With DFT-r2SCAN, we obtain for interstitial In diffusion in B3 AlAs (path: the lowest for long-range travel, charge +3) (remark: a rival form or path lies close; not checked against measurements) a migration barrier at a hydrostatic volume change of -1.5% of 1.537 eV, a migration barrier at a hydrostatic volume change of +1.5% of 1.562 eV, a migration barrier at -2% biaxial strain in the (001) plane in the most favourable orientation of 1.517 eV, a migration barrier at +2% biaxial strain in the (001) plane in the most favourable orientation of 1.509 eV, a migration barrier at -1% strain under uniaxial stress along [110] in the most favourable orientation of 1.520 eV and a migration barrier at +1% strain under uniaxial stress along [110] in the most favourable orientation of 1.523 eV.
With DFT-r2SCAN, we obtain for Ti migration by the vacancy mechanism in wurtzite BeO (P63mc) (path: the lowest for long-range travel within one plane, on Be's site, paired with a vacancy of Be, charge 0) (remark: a rival form or path lies close; not checked against measurements) a migration barrier at a hydrostatic volume change of -1.5% of 2.464 eV, a migration barrier at a hydrostatic volume change of +1.5% of 2.302 eV, a migration barrier at -2% biaxial strain in the (001) plane of 2.867 eV, a migration barrier at +2% biaxial strain in the (001) plane of 1.959 eV, a migration barrier at -1% strain under uniaxial stress along [100] in the most favourable orientation of 2.481 eV and a migration barrier at +1% strain under uniaxial stress along [100] in the most favourable orientation of 2.274 eV.
With DFT-r2SCAN, we obtain for interstitial Na diffusion in zinc-blende ZnSe (F-43m) (path: the lowest for long-range travel, charge +1) (remark: not checked against measurements) a migration barrier at a hydrostatic volume change of -1.5% of 0.973 eV, a migration barrier at a hydrostatic volume change of +1.5% of 0.896 eV, a migration barrier at -2% biaxial strain in the (001) plane in the most favourable orientation of 0.970 eV, a migration barrier at +2% biaxial strain in the (001) plane in the most favourable orientation of 0.884 eV, a migration barrier at -1% strain under uniaxial stress along [110] in the most favourable orientation of 0.921 eV and a migration barrier at +1% strain under uniaxial stress along [110] in the most favourable orientation of 0.900 eV.
With DFT-r2SCAN, we obtain for Se migration by the vacancy mechanism in C (Fd-3m) (path: the lowest for long-range travel, on C's site, paired with a vacancy of C, charge 0) (remark: depends on the cell's size; a rival form or path lies close; this method missed its lab check) a migration barrier at a hydrostatic volume change of -1.5% of 8.979 eV, a migration barrier at a hydrostatic volume change of +1.5% of 8.587 eV, a migration barrier at -2% biaxial strain in the (001) plane in the most favourable orientation of 8.639 eV, a migration barrier at +2% biaxial strain in the (001) plane in the most favourable orientation of 7.836 eV, a migration barrier at -1% strain under uniaxial stress along [110] in the most favourable orientation of 8.690 eV and a migration barrier at +1% strain under uniaxial stress along [110] in the most favourable orientation of 8.635 eV.